{"compound": "bimolecular surface reaction of Al(CH3)3 and MoOCl4 adsorbates to Al(CH3)3Cl and MoOCl3 adsorbates on the (110) face of molybdenum", "method": "r²SCAN+rVV10//rev-vdW-DF2", "remark": "this method puts whole depositions too far uphill; a pose with a barely broken bond is lower", "reaction energy (each species adsorbed separately) [eV]": 0.26}
{"compound": "CHC(C)NCHC* → CCHNCC* + CH* on Ni(111)", "method": "optB88-vdW//rev-vdW-DF2", "remark": "not checked against measurements", "reaction energy (each species adsorbed separately) [eV]": -0.21}
{"compound": "the reaction Ru(CH2CHCHCH2)(CO)2* → Ru(CO)2* + CH2CHCHCH2* on Ru(0001)", "method": "rev-vdW-DF2", "remark": "this method puts whole depositions too far uphill", "reaction energy (each species adsorbed separately) [eV]": -0.38}
{"compound": "Ir(111) with 3.9 Cl per nm² on its terrace", "system": "etch step *IrCl3 + *Cl → IrCl4(g) (the Ir is an adatom, and takes Cl from the terrace), 1.02 nm² cell", "method": "rev-vdW-DF2//r²SCAN+rVV10", "remark": "not checked against measurements; the open-shell product is less sure", "reaction energy (to the separated products) [eV]": 4.48, "desorption energy of the gaseous product [eV]": 4.17, "desorption energy of the gaseous product (from its lowest adsorbed form found) [eV]": 4.59}
{"compound": "the reaction RhCl(PF3)2* + Al(CH3)2* → Al(CH3)2Cl* + Rh(PF3)2* on Rh(111)", "method": "RPBE//rev-vdW-DF2", "remark": "this method puts whole depositions too far uphill", "reaction energy (each species adsorbed separately) [eV]": -0.05}
{"compound": "CH3CH(CH2)CH3 ligand detachment from Ir(CH3CH(CH2)CH3)(CO)3* to give Ir(CO)3* and CH3CH(CH2)CH3* on the Al/Ir termination of IrAl(110)", "method": "optB88-vdW//rev-vdW-DF2", "remark": "this method puts whole depositions too far uphill", "reaction energy (each species adsorbed separately) [eV]": -0.10}
{"compound": "reaction Ti(CH3CH(CH2)CH3)Cl3* + H* → TiCl3* + CH3CH(CH3)CH3* on Al-terminated γ-TiAl(110)", "method": "r²SCAN+rVV10//rev-vdW-DF2", "remark": "this method puts whole depositions too far uphill; the energy of spin polarization is rev-vdW-DF2's; the slab's lower magnetic state isn't used", "reaction energy (each species adsorbed separately) [eV]": 0.22}
{"compound": "pristine Cu(111)", "system": "reaction AlCl3 → AlCl2* + Cl*, surface cell area 0.88 nm²", "method": "RPBE//r²SCAN+rVV10", "remark": "not checked against measurements", "reaction energy (from the separated reactants to the adsorbed products) [eV]": 0.00}
{"compound": "amorphous SiO2 surface bearing 4.1 OH groups per nm²", "system": "reaction O-H* + AsH3 → O-AsH2* + H2, surface cell area 1.45 nm²", "method": "ωB97M-V//r²SCAN+rVV10", "remark": "not checked against measurements; one patch of a glass that a learned potential made; the slab has a lower form", "reaction energy (from the separated reactants to the adsorbed products) [eV]": 0.19, "reaction energy (from the separated reactants to the separated products) [eV]": 0.28, "desorption energy of the gaseous product [eV]": 0.09}
{"compound": "the reaction CH2N* → CH2* + N* on Si-terminated Mo5Si3(110)", "method": "optB88-vdW//rev-vdW-DF2", "remark": "not checked against measurements", "reaction energy (each species adsorbed separately) [eV]": -0.16}
{"compound": "bare (100) face of TiN", "system": "reaction SiH3(NSi2H6) → SiH3* + NSi2H6*, surface cell area 1.16 nm²", "method": "r²SCAN+rVV10", "remark": "not checked against measurements; the product isn't quite the equation's", "reaction energy (from the separated reactants to the adsorbed products) [eV]": -1.86}
{"compound": "amorphous Ta2O5 surface bearing 4.7 OH groups per nm²", "system": "reaction [C2H5O]* + Ru(EtCp)2 → EtCp* + [C2H5O]Ru(EtCp) (Ru(EtCp)2 = bis(ethylcyclopentadienyl)ruthenium) at a full inhibitor layer of ethanol (bound by EtOH + OH* → C2H5O* + H2O; 4.7 per nm²), less one molecule per cell,, surface cell area 1.27 nm²", "method": "r²SCAN+rVV10", "remark": "not checked against measurements; one patch of a glass that a learned potential made; the slab has a lower form", "reaction energy (from the separated reactants to the separated products) [eV]": 2.55}
{"compound": "pristine W(110)", "system": "reaction MoOCl4 → MoOCl3* + Cl* at a full inhibitor layer of butanal (bound by butanal → C4H7O* + ½ H2; 4.0 per nm²), surface cell area 1.48 nm²", "method": "optB88-vdW//r²SCAN+rVV10", "remark": "not checked against measurements; a product has no bond to the surface, and might desorb; the inhibitors move aside, over an unknown barrier", "reaction energy (from the separated reactants to the adsorbed products) [eV]": -1.66}
{"compound": "splitting of surface-bound MoO2Cl into surface-bound MoO2 and one chlorine adatom on the molybdenum/silicon-terminated (110) face of tetragonal MoSi2", "method": "RPBE//rev-vdW-DF2", "remark": "this method puts whole depositions too far uphill", "reaction energy (each species adsorbed separately) [eV]": 0.00}
{"compound": "F/NH-terminated amorphous Si3N4 (4.3 F nm⁻², 4.3 NH nm⁻²)", "system": "reaction aniline → NHPh* + H* (by N-H scission, opening one of the surface's Si-N bonds), surface cell area 1.16 nm²", "method": "HSE06-D3(BJ)//r²SCAN+rVV10", "remark": "not checked against measurements; its edge-sharing tetrahedra may be unusually reactive; one patch of a glass that a learned potential made; the slab has a lower form", "reaction energy (from the separated reactants to the adsorbed products) [eV]": -1.32}
{"compound": "reaction Si2H6* + Br* → SiH3SiH2* + HBr* on Si-terminated C54-TiSi2(111) precovered with 8.8 Br per nm²", "system": "supercell area of 1.36 nm²", "method": "rev-vdW-DF2", "remark": "not checked against measurements; the surface itself rearranges; an adsorbed state may be short-lived; the layer rearranges into a higher form than its reference, and a lower one may exist; the layer has a lower arrangement that the search missed; the search may have missed a lower arrangement of the layer; may include a further rebuilding of the surface; the layer is metastable", "reaction energy (each species adsorbed separately) [eV]": 1.34}
{"compound": "Si(111) whose top-layer Si atoms each carry one H", "system": "etch step (*Si)2SiF2 + H2O2(g) → (*Si)SiF2(OH) + *Si(OH) (H2O2 breaking the Si-Si back bond; once the site has reacted with 1 HF), 1.15 nm² supercell", "method": "RPBE//r²SCAN+rVV10", "remark": "not checked against measurements", "reaction energy (from the separated reactants to the product) [eV]": -3.58}